MgHg2Se2S [Cmc21]
functional: ensemble Monte Carlo (on r2SCAN's valleys corrected by HSE06)
fall of the electrons' velocity between the field of its maximum and twice that field: 30 %
maximum drift velocity of electrons: 1.79 10⁷ cm/s
field at which electrons reach 90% of their maximum velocity: 25 kV/cm
electron mobility along the field by Monte Carlo: 700 cm²/(V s)
field at the electrons' peak velocity: 33 kV/cm
mean energy of electrons at 100 kV/cm: 1.115 eV

Ca2ZrO4 [Pbam]
functional: ensemble Monte Carlo (on r2SCAN's valleys corrected by HSE06)
fall of the electrons' velocity between the field of its maximum and twice that field: 21 %
maximum drift velocity of electrons: 1.37 10⁷ cm/s
field at which electrons reach 90% of their maximum velocity: 1200 kV/cm
electron mobility along the field by Monte Carlo: 45 cm²/(V s)
field at the electrons' peak velocity: 2000 kV/cm
mean energy of electrons at 300 kV/cm: 0.053 eV

Ca3Ga2N4 [C2/c]
functional: ensemble Monte Carlo (on r2SCAN's valleys corrected by HSE06)
fall of the electrons' velocity between the field of its maximum and twice that field: 38 %
maximum drift velocity of electrons: 1.90 10⁷ cm/s
field at which electrons reach 90% of their maximum velocity: 140 kV/cm
electron mobility along the field by Monte Carlo: 300 cm²/(V s)
field at the electrons' peak velocity: 200 kV/cm
mean energy of electrons at 300 kV/cm: 0.408 eV

Cu3VSe4 [P-43m]
functional: ensemble Monte Carlo (on r2SCAN's valleys corrected by HSE06)
fall of the electrons' velocity between the field of its maximum and twice that field: 6 %
maximum drift velocity of electrons: 0.18 10⁷ cm/s
field at which electrons reach 90% of their maximum velocity: 140 kV/cm
electron mobility along the field by Monte Carlo: 23 cm²/(V s)
mean energy of electrons at 20 kV/cm: 0.046 eV
mean velocity of electrons over their first 50 nm at 20 kV/cm: 0.04 10⁷ cm/s

tetragonal As4 Cd1 Mg1 Si2 [I-4]
functional: ensemble Monte Carlo (on r2SCAN's valleys corrected by HSE06)
fall of the electrons' velocity between the field of its maximum and twice that field: 16 %
maximum drift velocity of electrons: 0.99 10⁷ cm/s
field at which electrons reach 90% of their maximum velocity: 28 kV/cm
electron mobility along the field by Monte Carlo: 490 cm²/(V s)
mean energy of electrons at 100 kV/cm: 0.326 eV
mean velocity of electrons over their first 50 nm at 100 kV/cm: 1.40 10⁷ cm/s

rhombohedral Cu1 Lu1 O2 [R-3m]
functional: ensemble Monte Carlo (on r2SCAN's valleys corrected by HSE06)
remark: with imaginary phonons left out
fall of the electrons' velocity between the field of its maximum and twice that field: 7 %
maximum drift velocity of electrons: 0.92 10⁷ cm/s
field at which electrons reach 90% of their maximum velocity: 250 kV/cm
electron mobility along the field by Monte Carlo: 75 cm²/(V s)
mean energy of electrons at 300 kV/cm: 0.112 eV
mean velocity of electrons over their first 50 nm at 300 kV/cm: 0.885 10⁷ cm/s

tetragonal Be2 Ge1 P4 Si1 [I-4]
functional: ensemble Monte Carlo (on r2SCAN's valleys corrected by HSE06)
fall of the electrons' velocity between the field of its maximum and twice that field: 7 %
maximum drift velocity of electrons: 1.198 10⁷ cm/s
field at which electrons reach 90% of their maximum velocity: 28 kV/cm
electron mobility along the field by Monte Carlo: 1100 cm²/(V s)
mean energy of electrons at 100 kV/cm: 0.287 eV
mean velocity of electrons over their first 50 nm at 100 kV/cm: 1.47 10⁷ cm/s

beta-gallium(III) selenide
functional: ensemble Monte Carlo (on r2SCAN's valleys corrected by HSE06)
fall of the electrons' velocity between the field of its maximum and twice that field: 15 %
maximum drift velocity of electrons: 1.24 10⁷ cm/s
field at which electrons reach 90% of their maximum velocity: 23 kV/cm
electron mobility along the field by Monte Carlo: 580 cm²/(V s)
mean energy of electrons at 100 kV/cm: 0.447 eV
mean velocity of electrons over their first 50 nm at 100 kV/cm: 2.31 10⁷ cm/s

CdSb-type zinc monoarsenide
functional: ensemble Monte Carlo (on r2SCAN's valleys corrected by HSE06)
remark: with couplings borrowed from higher states
fall of the electrons' velocity between the field of its maximum and twice that field: 15 %
maximum drift velocity of electrons: 0.77 10⁷ cm/s
field at which electrons reach 90% of their maximum velocity: 17 kV/cm
electron mobility along the field by Monte Carlo: 600 cm²/(V s)
mean energy of electrons at 100 kV/cm: 0.441 eV
mean velocity of electrons over their first 50 nm at 100 kV/cm: 1.54 10⁷ cm/s

tetragonal Cu1 Ga1 Se4 Sn1 [I-4]
functional: ensemble Monte Carlo (on r2SCAN's valleys corrected by HSE06)
fall of the electrons' velocity between the field of its maximum and twice that field: 26 %
maximum drift velocity of electrons: 1.19 10⁷ cm/s
field at which electrons reach 90% of their maximum velocity: 14 kV/cm
electron mobility along the field by Monte Carlo: 980 cm²/(V s)
field at the electrons' peak velocity: 20 kV/cm
mean energy of electrons at 100 kV/cm: 0.400 eV

zircon-type lutetium orthovanadate
functional: ensemble Monte Carlo (on r2SCAN's valleys corrected by HSE06)
fall of the electrons' velocity between the field of its maximum and twice that field: 23 %
maximum drift velocity of electrons: 1.15 10⁷ cm/s
field at which electrons reach 90% of their maximum velocity: 990 kV/cm
electron mobility along the field by Monte Carlo: 28 cm²/(V s)
field at the electrons' peak velocity: 1600 kV/cm
mean energy of electrons at 300 kV/cm: 0.058 eV

orthorhombic Ag2 Ge1 S2 Te1 [Imm2]
functional: ensemble Monte Carlo (on r2SCAN's valleys corrected by HSE06)
fall of the electrons' velocity between the field of its maximum and twice that field: 14 %
maximum drift velocity of electrons: 1.23 10⁷ cm/s
field at which electrons reach 90% of their maximum velocity: 9.1 kV/cm
electron mobility along the field by Monte Carlo: 1600 cm²/(V s)
mean velocity of electrons over their first 50 nm at 100 kV/cm: 1.94 10⁷ cm/s

orthorhombic As1 Ge1 P1 Zn1 [I2$_1$2$_1$2$_1$]
functional: ensemble Monte Carlo (on r2SCAN's valleys corrected by HSE06)
fall of the electrons' velocity between the field of its maximum and twice that field: 8 %
maximum drift velocity of electrons: 0.69 10⁷ cm/s
field at which electrons reach 90% of their maximum velocity: 39 kV/cm
electron mobility along the field by Monte Carlo: 410 cm²/(V s)
mean energy of electrons at 100 kV/cm: 0.188 eV
mean velocity of electrons over their first 50 nm at 100 kV/cm: 0.82 10⁷ cm/s

orthorhombic As2 Cd1 Sr2 [Cmc2$_1$]
functional: ensemble Monte Carlo (on r2SCAN's valleys corrected by HSE06)
fall of the electrons' velocity between the field of its maximum and twice that field: 34 %
maximum drift velocity of electrons: 1.39 10⁷ cm/s
field at which electrons reach 90% of their maximum velocity: 16 kV/cm
electron mobility along the field by Monte Carlo: 870 cm²/(V s)
field at the electrons' peak velocity: 22 kV/cm
mean energy of electrons at 100 kV/cm: 0.625 eV

monoclinic Al1 Cu2 Ga1 S2 Se2 [C2]
functional: ensemble Monte Carlo (on r2SCAN's valleys corrected by HSE06)
fall of the electrons' velocity between the field of its maximum and twice that field: 23 %
maximum drift velocity of electrons: 1.66 10⁷ cm/s
field at which electrons reach 90% of their maximum velocity: 28 kV/cm
electron mobility along the field by Monte Carlo: 880 cm²/(V s)
field at the electrons' peak velocity: 39 kV/cm
mean energy of electrons at 100 kV/cm: 0.545 eV